Calculated properties

r2SCAN+D4 with independent particles and r2SCAN+D4's gap, where absorption reaches 1 per μm gives 1T'''-MoS2 an E(α = 1 μm⁻¹) of 0.68 eV.
an independent-particle absorption spectrum (r2SCAN+D4, shifted to HSE06's gap) gives (PCl4)(TeCl5) (P4/n) an E(α = 1 μm⁻¹) of 2.39 eV, an IPA optical dielectric constant of 3.77, a static birefringence Δn (IPA) of 0.009, a long-wavelength refractive index (IPA) of 1.94 and a theoretical energy of the absorption threshold above the fundamental gap of 0.07 eV.
r2SCAN+rVV10 with independent particles and r2SCAN+rVV10's gap, where absorption reaches 1 per μm predicts that SrGaSiH (P3m1) (remark: by direct transitions alone, 0.79 eV above the indirect gap) has an E(α = 1 μm⁻¹) of 1.43 eV.
r2SCAN+rVV10 with independent particles and HSE06's gap, where absorption reaches 1 per μm predicts that SnSbTe2Cl (R3m) has an E(α = 1 μm⁻¹) of 1.24 eV.
r2SCAN+rVV10 with independent particles and HSE06's gap, where absorption reaches 1 per μm gives Li8Ta2O5F4 (P2/m) an E(α = 1 μm⁻¹) of 2.92 eV.
r2SCAN+rVV10 with independent particles and HSE06's gap, where absorption reaches 1 per μm predicts that CsZnPSe4 (I222) (remark: by direct transitions alone, 0.34 eV above the indirect gap) has an E(α = 1 μm⁻¹) of 3.11 eV.
r2SCAN+D4 with independent particles and r2SCAN+D4's gap, where absorption reaches 1 per μm gives WMoSe4 (Pmma) (remark: by direct transitions alone, 0.45 eV above the indirect gap) an E(α = 1 μm⁻¹) of 1.49 eV.
r2SCAN+rVV10 with independent particles and HSE06's gap, where absorption reaches 1 per μm gives NaNb2O4Br3 (Cmm2) (gap: HSE06, wavelength: 589, thickness: 500) (remark: by direct transitions alone, 0.97 eV above the indirect gap) an E(α = 1 μm⁻¹) of 2.56 eV.